Computed values

Q: What does DFT (PBE) give for Mg2GeO4 (Fd-3m)?
A: The formation energy is -2.3 eV per atom.

Task: estimate the DFT (r2SCAN) result for Hg2GeSe4 (I-4).
Answer: formation energy -0.3 eV per atom

Q: What does DFT (r2SCAN) give for Sc3CoSi3 (C2/m)?
A: The formation energy is -0.8 eV per atom.

Q: What does DFT (r2SCAN) give for Fr2TlBr5 (P4/mmm)?
A: The formation energy is -1.3 eV per atom.

Q: What does DFT (r2SCAN) give for Li2NiMnO4 (Imma)?
A: The formation energy is -2.0 eV per atom.

Q: What does DFT (r2SCAN) give for TaIr3Ge4 (Pm) (no spin)?
A: The formation energy is -0.3 eV per atom.

Task: estimate the DFT (r2SCAN) result for Li5Ni2H13 (P3m1).
Answer: formation energy -0.2 eV per atom

Q: What does DFT (r2SCAN) give for BaCuFeSe3 (C2/m)?
A: The formation energy is -1.1 eV per atom.

Task: estimate the DFT (r2SCAN) result for LaRhP (I41md).
Answer: formation energy -1.4 eV per atom

Task: estimate the DFT (r2SCAN) result for LiGaSi2O6 (P21/c).
Answer: formation energy -2.7 eV per atom

Q: What does DFT (r2SCAN) give for Li5Ru6Rh4Si5 (I4/mmm)?
A: The formation energy is -0.6 eV per atom.

Q: What does r²SCAN+rVV10 give for Rb2TaNbSe6 (Cm)?
A: The formation energy is -1.1 eV per atom.